TASK predicts that Ba2PtO4 in Cmmm, orthorhombic (remark: doubtful) has an average electron effective mass of 5.77 m₀. SevenNet-l3i5 (machine-learned potential) gives W3Ag in Pm-3m, cubic a heat of formation of 0.61 eV atom⁻¹. DFT-LDA gives Kr in P63/mmc (at 1 GPa) (remark: without LO-TO splitting) a top zone-centre optical mode of 87 cm⁻¹. SCAN+rVV10 gives Cs2CdGeS4 in I-4, tetragonal a directional harmonic mean hole mass ⟨1/mh*⟩⁻¹ of 1.748 m₀. GGA-PBEsol predicts that CsKSe in R-3m, rhombohedral has a θD from elastic constants of 136.5 K. HSE06+D3(BJ) predicts that In4SeS3 in Cm, monoclinic has a heat of formation of -0.67 eV atom⁻¹. vdW-DF3-opt2 predicts that HfZrTiS6 in P3m1 has a mean atomic volume of 21.0 Å3/atom. r²SCAN predicts that YAu2Si2 in I4/mmm, tetragonal has an elastic stiffness constant C33 of 203.7 GPa, an elastic stiffness constant C44 of 64.85 GPa, an isotropic Poisson ratio (VRH) of 0.330, an isotropic aggregate VP of 4.455 km s⁻¹, a shear sound speed (polycrystalline) of 2.247 km s⁻¹ and a θD from elastic constants of 284.3 K. GLLB-SC predicts that BeCd2Zn3Te6 in P3m1, trigonal has a directional harmonic mean hole mass ⟨1/mh*⟩⁻¹ of 0.315 m₀. HSE predicts that LaCuSnS3 in P2_1/m, monoclinic (+2% biaxial strain in the (001) plane, other dimensions held) has a calculated E_gap of 2.01 eV. HSE gives MgCdTe2 in Cm, monoclinic a mean atomic volume of 34.5 Å3/atom. r²SCAN predicts that SrMo2Si2C in P4/mmm, tetragonal has a mean atomic volume of 16.5 Å3/atom.